DFT results

Calculations on a surface W atom (bonded to H and 10 W; level with the adsorbate-free surface's top heavy atom; one of 2 alike) beside the adsorbed product of the step Et* → CH2=CH2* + H* (earlier: Et is adsorbed alone) on bare W(110) (coverage 0.88 per nm²) with PBEsol ΔSCF on r2SCAN+rVV10 geometries (remark: its lab check passed, but had no case like this; the product may have lower forms) yield a binding energy of the W 4f7/2 photoemission line (zero at the Fermi level, calibrated using one measured line) of 31.20 eV and a binding energy offset of the tungsten 4f7/2 photoemission peak from the substrate's own peak of -0.20 eV.